interstitial H in amorphous Sn-Zn oxide (Sn:Zn = 1:1), charge +1, as a hydroxyl whose O is bonded to Sn at 2.03 Å, Zn at 2.07 Å, Zn at 2.19 Å, with the next O 1.58 Å from H by r2SCAN (remark: a learned potential made the glass; this method's wavenumbers just missed their lab check) => O-H stretching frequency in the harmonic approximation 2735 cm-1, O–H bond distance 1.018 angstrom, QB(H) 0.63 e
H interstitial in amorphous In-Sn-Zn-O (In:Sn:Zn = 3:1:2), -1 charge state, Zn–OH–Sn hydroxyl, d(Zn–O) = 1.99 Å, d(Sn–O) = 2.08 Å, d(H···O) = 1.69 Å to the next O by r2SCAN (remark: a learned potential made the glass; this method's wavenumbers just missed their lab check) => O-H stretching frequency in the harmonic approximation 2950 cm-1, O–H bond distance 1.004 angstrom, QB(H) 0.64 e
interstitial H in amorphous In-Si oxide (In:Si = 14:1), charge +1, as a hydroxyl whose O is bonded to In at 2.21 Å, In at 2.22 Å, In at 2.26 Å, with the next O 1.53 Å from H by r2SCAN (remark: a learned potential made the glass; this method's wavenumbers just missed their lab check) => O-H stretching frequency in the harmonic approximation 2541 cm-1, O–H bond distance 1.026 angstrom, QB(H) 0.63 e